Computed values

Formula  Space group  Functional  Result
bismuth iron oxide (Bi25FeO39)  P1, triclinic  r2SCAN+U  electron effective mass mn* (density of states) 0.91 m_0; effective conduction band density of states (300 K) 2.2e+19 cm⁻³; energy difference from the first conduction band to the next with the same spin 0.01 eV; energy separation to the opposite-spin conduction band minimum 0.05 eV; hole effective mass 3.5 m_0; hole density-of-states effective mass 2.2 m_0
PaTe2I2  C2/m, monoclinic  r2SCAN+rVV10  heat of formation -0.93 eV atom⁻¹
Rb2RhI2Br4  Fmmm, orthorhombic  r2SCAN+rVV10  minimum rhodium–bromine bond distance d_min 2.48 angstrom; minimum rhodium–iodine bond distance d_min 2.65 angstrom; minimum rubidium–bromine bond distance d_min 3.60 angstrom
V8Cr2Ir  C2/m  DFT-r2SCAN  density of electronic states at εF 0.85 per eV per atom